Computed values

When the C_O-Si_Hf complex in monoclinic HfO₂ (q = +2, 3-fold coordinated O site, host O–Hf bond lengths 2.04–2.14 Å) is calculated with DFT (r2SCAN) (remark: such values missed their lab check), the O 1s EB(defective) − EB(pristine) in the initial-state picture for an atom 1.9 Å from the defect centre is 1.55 eV, the O 1s EB(defective) − EB(pristine) in the initial-state picture for an atom 2.0 Å from the defect centre is 1.17 eV, the O 1s EB(defective) − EB(pristine) in the initial-state picture for an atom 2.3 Å from the defect centre is 0.70 eV, the O 1s EB(defective) − EB(pristine) in the initial-state picture for an atom 2.4 Å from the defect centre is 0.79 eV, the O 1s EB(defective) − EB(pristine) in the initial-state picture for an atom 2.7 Å from the defect centre is 0.74 eV and the O 1s EB(defective) − EB(pristine) in the initial-state picture for an atom 2.8 Å from the defect centre is 0.77 eV. When the reaction O-H* + SiMe2(tBu)(NMe2) → O-SiMe2(tBu)* + HNMe2 (SiMe2(tBu)(NMe2) = (tert-butyl)(dimethylamino)dimethylsilane) on SiOCH, modeled as methylated amorphous SiO₂ with 2.8 Si-CH₃ and 1.4 OH per nm² (lateral cell area 1.45 nm², under 10 Pa of gas) is calculated with transition-state theory on ωB97M-V//r²SCAN+rVV10 (remark: r2SCAN+rVV10 missed its lab check on sticking probabilities; one patch of a glass that a learned potential made; the slab may have a lower form), the log10 of the site-normalised net rate (s⁻¹) at 150 °C, parallel reactions not considered is -1.2, the log10 of the site-normalised net rate (s⁻¹) at 250 °C, parallel reactions not considered is -1.7, the log10 of the site-normalised net rate (s⁻¹) at 350 °C, parallel reactions not considered is -2.0 and the log10 of the site-normalised net rate (s⁻¹) at 450 °C, parallel reactions not considered is -2.2. When the O₂ interstitial in amorphous InGaZnO₄ (at a site beside a void where it rests at charge 0 as a triplet O2 molecule, with O bonded to Zn at 2.47 Å, and O bonded to In at 2.52 Å, In at 2.59 Å) is calculated with DD-PBE0 (remark: a learned potential made the glass; not checked against measurements, and a related check on crystals missed; one site in one model), the effective U of the defect is 0.27 eV. We ran LC-ωPBE-D3(BJ)/SMD//B3LYP-D4 on the reaction B(OH)₂(NHBH₂) + H₃PO₄ → BH₂(NH₂) + P(O)(OH)₂(OB(OH)₂) in water (undissociated solutes at 1 mol L⁻¹ in pure water, no explicit solvent molecules) (remark: checked against only a few measurements) and found that its G(products) − G(reactants) at 25 °C is -27.9 kJ mol⁻¹. We ran r²SCAN+rVV10 on a gain peak (mostly the antisymmetric deformation of CH3 bonded to N; the 3rd highest in wavenumber of 3 such) in the infrared difference spectrum (after less before, reacting groups only, field normal to the surface, 20 cm-1 line width) of the step Hf(NEtMe)4 → Hf(NEtMe)3* + NEtMe* on p(2×2) asymmetric-dimer phase of bare Si(100) (cell area 1.2 nm²) (remark: the product may have lower forms) and found that its harmonic wavenumber is 1426 1/cm. When a near-interface N dangling bond back-bonded to three Ga for SiO₂ on polar GaN faces (SiO₂/N-polar GaN(000-1) interface 2, 1.1 Å away on the GaN side, EF = EV(GaN), relative to H₂ molecules) is calculated with HISS (remark: one site in one model; not checked against measurements), the E_form(q = 0) with respect to the H-passivated site is 2.74 eV and the E_form(q = -1) with respect to the H-passivated site is 4.89 eV. When HF on NH₂/NH-covered amorphous Si₃N₄ (4.3 and 4.3 per nm², respectively) (non-dissociative adsorption, θ = 0.86 nm⁻²) is calculated with rev-vdW-DF2//r²SCAN+rVV10 (remark: not checked against measurements; one small patch, and a learned potential made the glass; the surface is metastable, as it has a lower form), the adsorbate binding energy Eb (more negative = stronger binding) is -0.95 eV. When N on O's site in amorphous In-Ga-Zn oxide (In:Ga:Zn = 1:3:2) (at an O site originally bonded to Ga at 1.79 Å, Zn at 1.94 Å, Zn at 2.10 Å, In at 2.41 Å) is calculated with DFT (r2SCAN) (remark: a learned potential made the glass; not checked against measurements, and a related check on crystals missed; a single hole may be bound too weakly; one site in one model; includes a lasting rearrangement of the glass), the effective U of the defect is 0.11 eV. When SiH₂I₂ on the fluorinated β-Ga₂O₃(010) surface carrying 2.9 terminal and 8.7 bridging F atoms per nm² (coverage 0.73 per nm², reacted: split into SiH2FI (with F from the surface, on Ga) and I (on Ga), 1 I-Si bond opened) is calculated with ωB97M-V//r²SCAN+rVV10 (remark: not checked against measurements; the surface is metastable, as it has a lower form; other products may be lower), the ΔE_ads, reactive, from the gas phase (exothermic < 0) is -2.03 eV. When the B step (close-packed, with a triangular microfacet) on the (111) surface of NiSi2 (fluorite structure, unreconstructed, terrace ending in a whole Si-Ni-Si layer, one layer high, from the vicinal (553) surface with terraces 14.3 Å wide, lowest-energy edge termination in PBEsol at midway chemical potentials, whose least coordinated atom is Ni with 6 neighbours, stoichiometric) is calculated with r²SCAN+rVV10 on rescaled PBEsol geometries (remark: rough, as it depends on the slab's thickness; such dipoles came out smaller than the few measured ones), the step-edge dipole p_step per unit cell along the step (positive if the work function drops) is -0.129 D. We ran harmonic transition-state theory on RPBE//rev-vdW-DF2 on scission of surface-bound CH₂C(C)CO into surface-bound CH₂CC and CO on Ru(10-15) and found that its decadic logarithm of the forward rate coefficient in s⁻¹ at 200 °C is 13.0, its decadic logarithm of the forward rate coefficient in s⁻¹ at 300 °C is 13.1, its decadic logarithm of the forward rate coefficient in s⁻¹ at 400 °C is 13.1 and its common logarithm of the rate constant of the back reaction in s⁻¹ per site, at 300 °C and unit coverages is 2.0. When the reaction [C2H3O2]* + Mo(cht)(CO)3 → [C2H3O2]Mo(cht)(CO)2* + CO (Mo(cht)(CO)3 = tricarbonyl(cycloheptatriene)molybdenum) at a full inhibitor layer of acetic acid (bound by AcOH + OH* → C2H3O2* + H2O; 5.4 per nm²), less one molecule per cell, on amorphous Al₂O₃ with 7.2 OH per 100 Å² of surface (lateral cell area 1.11 nm², under 10 Pa of gas) is calculated with transition-state theory on rev-vdW-DF2//r²SCAN+rVV10 (remark: not checked against measurements; from a constrained structure, not a true saddle; one patch of a glass that a learned potential made; the reference layer relaxed to a lower form; the slab has a lower form; with estimated vibrations), the log10 of the site-normalised net rate (s⁻¹) at 150 °C, parallel reactions not considered is -15.3, the log10 of the site-normalised net rate (s⁻¹) at 250 °C, parallel reactions not considered is -12.8 and the log10 of the site-normalised net rate (s⁻¹) at 350 °C, parallel reactions not considered is -11.1. When HCOOH/Mo(110) is calculated with optB88-vdW//rev-vdW-DF2 (remark: the same calculation in rev-vdW-DF2 missed its lab check), the adsorption energy ΔE_ads (exothermic negative) is -1.72 eV and the formation energy taking H₂O(g), CH₄(g) and H₂(g) as reference states is 0.18 eV. We ran DFT (r2SCAN) on Zn-Hf co-doped wurtzite AlN with 16.7% Zn and 16.7% Hf on the cation sites ((0001) film, εxx = εyy = -1%, single SQS cell (Al₃₂Zn₈Hf₈N₄₈), single ferroelectric domain) (remark: the same calculation in r2SCAN+rVV10 missed its lab check) and found that its piezoelectric charge constant d33,f of a clamped film, perpendicular to the film plane is 6.15 pm/V. When the reaction B-C + H2O → B-OH + H-C of one molecule with one B-C bond in a-SiBCN containing 8 at.% H (Si₂₈B₂₄N₅₄C₈H₁₀ cell) (single typical site: bond length 1.55 Å, B under attack with 2 N and 1 C neighbors, departing C with 2 B and 2 Si neighbors at 99°, 111° and 118° to the bond) is calculated with rev-vdW-DF2 on r²SCAN+rVV10 geometries (remark: not checked against measurements; the glass is a bond-switching model; this glass's gap and easiest reactions may be those of defects), the encounter complex energy relative to the infinitely separated molecule and glass is -0.56 eV. When Mg-Ti co-doped wurtzite Al₀.₆₇Sc₀.₃₃N with 2.08% Mg and 2.08% Ti on the cation sites (σ = 0, Al₃₀Sc₁₆TiMgN₄₈ SQS (one configuration), homogeneous P reversal, wurtzite → h-BN-like → inverted wurtzite) is calculated with DFT (r2SCAN) (remark: the same calculation in r2SCAN+rVV10 missed its lab check; real films switch at far lower fields), the Ec,int from the path's maximum slope, forward direction is 12.1 MV/cm and the backward intrinsic coercive field (maximum-slope estimate from the switching path) is 11.3 MV/cm. We ran optB88-vdW//rev-vdW-DF2 on the SiHOH–MoSi₂(110) adsorption system (tetragonal substrate, molybdenum/silicon surface termination) (remark: the same calculation in rev-vdW-DF2 missed its lab check) and found that its formation energy taking H₂O(g), SiH₄(g) and H₂(g) as reference states is -1.67 eV. We ran r²SCAN+rVV10 on WOCl₄ on Ir(111) precovered with 0.25 ML O in fcc sites, (2×2) cell (coverage 0.98 per nm², reacted: split into WOCl3 (on Ir and O) and Cl (on Ir), 1 W-Cl bond opened) (remark: not checked against measurements; other products may be lower) and found that its ΔE_ads, reactive, from the gas phase (exothermic < 0) is -3.01 eV. When Si-terminated fluorite CoSi2(100) with 8.0 O atoms per nm², deposited at random and annealed (mean of 2 samples, 113 Å² surface cell) is calculated with DFT (r2SCAN) (remark: not checked against measurements; the bare face reconstructs in this cell), the k∥-conserving fraction of electron reflection is 0.34 and the probability of electron reflection into another band is 0.52. We ran harmonic transition-state theory on optB88-vdW//rev-vdW-DF2 on the reaction CuCl* + BH2* → Cu* + BH2Cl* on Cu(111) (remark: the same calculation in rev-vdW-DF2 missed its lab check on barriers; the saddle is only one stage's, and another may be higher; DFT didn't follow the whole path) and found that its log10 of the forward reaction rate per site in s⁻¹ at unit coverages and 200 °C is 11.2, its log10 of the forward reaction rate per site in s⁻¹ at unit coverages and 300 °C is 11.4, its log10 of the forward reaction rate per site in s⁻¹ at unit coverages and 400 °C is 11.5 and its common logarithm of the rate constant of the back reaction in s⁻¹ per site, at 300 °C and unit coverages is 11.9. We ran DFT (r2SCAN) on a Zn atom (bonded to 4 O; 3.52 Å from the defect) at an O vacancy holding two H (charge +2; as one H on metal and a hydroxyl; the missing O was bonded to 1 In, 1 Ga and 2 Zn; nearest metals Ga at 1.8 Å, Zn at 2.1 Å, In at 2.5 Å, Zn at 2.9 Å and Zn at 3.5 Å) in a-InGaZnO (In:Ga:Zn = 4:2:3) (remark: not checked against measurements; a learned potential made the glass; without the cell's charged background, about 0.2 eV higher per unit of positive charge; with the core hole its sign may differ) and found that its Zn 1s XPS binding energy shift (initial-state approximation) referenced to the mean of all Zn sites in the defect-free film is -0.26 eV and its ΔEB(Zn 1s, initial state) with respect to the same site in the defect-free cell is -0.01 eV.